Computed values

Crystal  Space group  Method  Result
SrPb₂SnTeSe₃  Pmmm  r2SCAN+rVV10  shear modulus 27 GPa; Young's modulus 69 GPa
Cr₂Ge  I4/mmm  r2SCAN  density 6.78 g/cm³; energy above competing phases 57 meV/atom; cohesive energy 3.57 eV/atom
Rh₂MnSi  Fm3̄m  r2SCAN  formation energy -0.7 eV/atom
B₂TeS₂  P2/m  r2SCAN+rVV10  net magnetic moment 0.0 μB/atom